bare W(110) versus amorphous Si3N4 with 4.3 NH2 and 4.3 NH per nm², initial uptake of tetrakis(ethylmethylamido)hafnium after the inhibitor acetylacetone (enol) (100 Pa; a layer with a one-molecule gap in each cell wherever it stays), precursor at 10 Pa / transition-state theory on r2SCAN+rVV10 (no better than guessing on published processes) (remark: this method missed its lab check on sticking probabilities; first steps on ideal surfaces, not a film's selectivity; one patch of a glass that a learned potential made; the slab has a lower form; this approach missed its lab check on selectivity; uptake on W(110) is rough) / log10 of the uptake rate on W(110) over that on Si3N4 (150 °C) -3.9 / log10 of the uptake rate on W(110) over that on Si3N4 (250 °C) -3.8 / log10 of the uptake rate on W(110) over that on Si3N4 (350 °C) -3.6